{"formula": "TiInNiSe₃", "sg": "P2₁/m", "xc": "DFT-r2SCAN", "formation energy [eV/atom]": -0.80}
{"formula": "Mn2Fe3Cr(PO4)6", "sg": "P1", "xc": "r2SCAN+U", "mean Bader basin volume (Mn) [Å³]": 10.2, "mean Bader basin volume (Fe) [Å³]": 7.5, "mean Bader basin volume (Cr) [Å³]": 6.8, "mean Bader basin volume (P) [Å³]": 2.8, "mean Bader basin volume (O) [Å³]": 15.1}
{"formula": "V₄AgO₁₀", "sg": "P1", "xc": "r2SCAN+U", "bulk over shear modulus": 3.51, "longitudinal sound speed [km/s]": 4.77, "transverse sound speed [km/s]": 2.17, "mean sound speed [km/s]": 2.44, "Debye temperature [K]": 314, "minimum lattice thermal conductivity [W/(m K)]": 0.94}
{"formula": "Bi₂KCs₂Br₉", "sg": "P3̄m1", "xc": "r2SCAN+rVV10 shifted to the HSE06 gap", "refractive index at long wavelengths": 2.06, "electronic permittivity": 4.26, "refractive index at 589 nm": 2.20, "birefringence at long wavelengths": 0.002, "birefringence at 589 nm": 0.003, "Abbe number": 9.9}
{"formula": "Zn₃As₂O₈", "sg": "C2/c", "xc": "DFT-r2SCAN", "nearest neighbours (As–O) [Å]": 1.67, "nearest neighbours (Zn–O) [Å]": 1.89}
{"formula": "Sr2Pt2GaSn3", "sg": "Cm", "xc": "DFT-r2SCAN", "mean Bader charge (Sr) [e]": 1.38, "mean Bader charge (Pt) [e]": -1.47, "mean Bader charge (Ga) [e]": 0.13, "mean Bader charge (Sn) [e]": 0.02}
{"formula": "C12H17N3O2", "sg": "P-1", "xc": "r2SCAN+rVV10", "formation energy [eV/atom]": -0.22}
{"formula": "ordered Hf₀.₅Zr₁.₅GeC", "sg": "P3m1", "xc": "DFT-r2SCAN", "nearest neighbours (Hf–C) [Å]": 2.27, "nearest neighbours (Zr–C) [Å]": 2.31, "nearest neighbours (Hf–Ge) [Å]": 2.86, "nearest neighbours (Zr–Ge) [Å]": 2.88}
{"formula": "Pd2Au3", "sg": "Cmcm", "xc": "DFT-r2SCAN", "volume [Å³/atom]": 16.5}
{"formula": "Cu7P12S9Br7", "sg": "P63mc", "xc": "r2SCAN shifted to the HSE06 gap", "theoretical onset above band gap [eV]": 0.29, "onset of direct absorption at 10 per μm [eV]": 3.17, "direct absorption at 589 nm [per μm]": 0.00, "efficiency of an ideal solar cell 0.5 μm thick by direct absorption [%]": 5.8}
{"formula": "RhLa₄Se₂S", "sg": "P2/m", "xc": "r2SCAN+rVV10", "elastic constant (C46) [GPa]": 13.8}
{"formula": "Au₂Cs₅OI", "sg": "Immm", "xc": "r2SCAN+rVV10", "distance to the next valence band [eV]": 0.60}
{"formula": "Sn₄As₃Se", "sg": "Cmmm", "xc": "r2SCAN+rVV10", "formation energy [eV/atom]": -0.16}
{"formula": "CsNaPbS2", "sg": "C2/m", "xc": "r2SCAN+rVV10", "quadrupole coupling size (Na) [MHz]": 1.68, "highest NQR line (Na) [MHz]": 0.896, "field gradient Vzz (Pb) [×10²¹ V/m²]": -22.1, "field gradient's asymmetry (Pb)": 0.52}
{"formula": "ZnNi₆Fe", "sg": "P4/mmm", "xc": "DFT-r2SCAN", "bulk modulus [GPa]": 201}
{"formula": "OsK₂Br₆", "sg": "I4/mmm", "xc": "r2SCAN+rVV10", "gap slope with pressure [meV/GPa]": -47.7, "theoretical gap slope with log volume [eV]": 0.93, "theoretical least direct gap slope with log volume [eV]": 0.51, "log moment slope with log volume": 0.30, "hydrostatic bulk modulus [GPa]": 19.5}
{"formula": "Bi₂Sc₄SbSe", "sg": "P2/m", "xc": "r2SCAN+rVV10", "elastic constant (C11) [GPa]": 127, "elastic constant (C12) [GPa]": 38.3, "elastic constant (C13) [GPa]": 51.6, "elastic constant (C22) [GPa]": 124, "elastic constant (C23) [GPa]": 51.8, "elastic constant (C33) [GPa]": 114}
{"formula": "BaCu₂Te₂O₆Cl₂", "sg": "P2₁", "xc": "r2SCAN+U", "formation energy [eV/atom]": -1.49}
{"formula": "Mo₉Tl₂S₁₁", "sg": "R3̄", "xc": "DFT-r2SCAN", "hydrostatic bulk modulus [GPa]": 45.5}
{"formula": "PtCo₂MnN", "sg": "P4/mmm", "xc": "DFT-r2SCAN", "formation energy [eV/atom]": -0.28}
{"formula": "CeCsTeCl₂", "sg": "Cmcm", "xc": "r2SCAN+rVV10 shifted to the HSE06 gap", "refractive index at 589 nm (along a)": 2.14, "refractive index at 589 nm (along b)": 1.86, "refractive index at 589 nm (along c)": 2.14}
{"formula": "Zn₄FeTi₅", "sg": "P4/mmm", "xc": "DFT-r2SCAN", "mean spins within spheres (Fe) [μB]": 1.64}
{"formula": "C24H20Br2N2O4", "sg": "P-1", "xc": "r2SCAN+rVV10", "quadrupole coupling size (Br) [MHz]": 545, "highest NQR line (Br) [MHz]": 273}
{"formula": "Pd₂AgKF₈", "sg": "P2/m", "xc": "DFT-r2SCAN", "magnetic moment [μB/atom]": 0.00}
{"formula": "GaAu₃La₄", "sg": "Pmm2", "xc": "DFT-r2SCAN", "unscreened plasma energy of free electrons [eV]": 3.17, "least unscreened plasma energy over polarisations [eV]": 2.19, "lowest plasmon [eV]": 12.02, "plasmonic quality −ε1/ε2 at 633 nm": 0.44, "sunlight absorbed by an opaque piece [%]": 39, "daylight through a 10 nm film [%]": 34}
{"formula": "C₃₂H₂₈F₆N₈O₄Zn", "sg": "P1̄", "xc": "r2SCAN+rVV10", "mean Bader charge (Zn) [e]": 1.39, "mean Bader charge (C) [e]": 0.49, "mean Bader charge (O) [e]": -1.27, "mean Bader charge (N) [e]": -1.32, "mean Bader charge (H) [e]": 0.09, "mean Bader charge (F) [e]": -0.69}
{"formula": "AgCs₃Si₄", "sg": "Pmmn", "xc": "DFT-HSE06", "theoretical least direct gap [eV]": 1.82, "theoretical band gap with spin-orbit coupling [eV]": 1.66}
{"formula": "Rb2PbU3S8", "sg": "R3m", "xc": "r2SCAN+rVV10", "effective density of valence states at 300 K [per cm³]": 5.1e+20, "distance to the next valence band of its spin [eV]": 0.00, "distance to the valence top of the other spin [eV]": 1.56}
{"formula": "Ruddlesden–Popper Ti₃La₂Na₂O₁₀", "xc": "DFT-r2SCAN", "distance to the next valence band [eV]": 0.00}
{"formula": "La2Ir", "sg": "P42/mnm", "xc": "DFT-r2SCAN", "nearest neighbours (La–Ir) [Å]": 2.86}
{"formula": "Ir₃Zr₂Ge", "sg": "R3̄m", "xc": "DFT-r2SCAN", "resistivity times mean free path along worst axis [×10⁻¹⁶ Ω m²]": 17.1}
{"formula": "Ta2RhAu", "sg": "Pmmm", "xc": "DFT-r2SCAN", "mean Bader charge (Ta) [e]": 1.04, "mean Bader charge (Rh) [e]": -0.95, "mean Bader charge (Au) [e]": -1.12}